Calculated properties

1. Ag3F6Mg (space group P21/c): r2SCAN meta-GGA avg. Bader vol. (Ag) 17.2 Å³, avg. Bader vol. (Mg) 4.4 Å³, avg. Bader vol. (F) 12.9 Å³
2. Ag2IrMg6 (space group P-3m1): r2SCAN meta-GGA avg. Bader vol. (Mg) 7.9 Å³, avg. Bader vol. (Ir) 36.3 Å³, avg. Bader vol. (Ag) 40.3 Å³
3. Cu2AlF6 (space group Pnnm): r2SCAN+U avg. Bader vol. (Cu) 10.9 Å³, avg. Bader vol. (Al) 3.0 Å³, avg. Bader vol. (F) 13.8 Å³
4. AuCuGa2Te4 (space group I-42m): r2SCAN+rVV10 avg. Bader vol. (Cu) 16.7 Å³, avg. Bader vol. (Au) 28.5 Å³, avg. Bader vol. (Ga) 18.6 Å³, avg. Bader vol. (Te) 35.8 Å³
5. AgAuTa (space group P4/nmm): r2SCAN meta-GGA avg. Bader vol. (Ta) 16.3 Å³, avg. Bader vol. (Ag) 16.7 Å³, avg. Bader vol. (Au) 19.3 Å³
6. CaGaIr2La (space group Imm2): r2SCAN meta-GGA avg. Bader vol. (Ca) 13.4 Å³, avg. Bader vol. (La) 21.8 Å³, avg. Bader vol. (Ir) 26.8 Å³, avg. Bader vol. (Ga) 17.6 Å³
7. As2Ru2Y (space group I4/mmm): r2SCAN meta-GGA avg. Bader vol. (Y) 15.6 Å³, avg. Bader vol. (Ru) 17.9 Å³, avg. Bader vol. (As) 18.0 Å³
8. Sr3Au8Sn3 (space group Pnnm): r2SCAN meta-GGA avg. Bader vol. (Sr) 18.6 Å³, avg. Bader vol. (Au) 25.6 Å³, avg. Bader vol. (Sn) 22.0 Å³
9. Ba5Cr3FO12 (space group P63): r2SCAN+U avg. Bader vol. (Ba) 24.6 Å³, avg. Bader vol. (Cr) 7.7 Å³, avg. Bader vol. (O) 16.8 Å³, avg. Bader vol. (F) 19.8 Å³
10. Ca2GaRhO6 (space group P21/c): r2SCAN meta-GGA avg. Bader vol. (Ca) 11.1 Å³, avg. Bader vol. (Ga) 6.8 Å³, avg. Bader vol. (Rh) 10.1 Å³, avg. Bader vol. (O) 12.0 Å³
11. Zr4Nb3 (space group P21/m): r2SCAN meta-GGA avg. Bader vol. (Zr) 20.2 Å³, avg. Bader vol. (Nb) 21.8 Å³
12. Al3La3MnSn2 (space group P-62m): r2SCAN meta-GGA avg. Bader vol. (La) 24.0 Å³, avg. Bader vol. (Mn) 21.4 Å³, avg. Bader vol. (Al) 21.1 Å³, avg. Bader vol. (Sn) 34.7 Å³